| Formula | Space group | Theory | Elastic Debye temperature [K] |
|---|---|---|---|
| francium copper sulfide (FrCu3S2) | P-3m1, trigonal | DFT-PBEsol | 153.9 |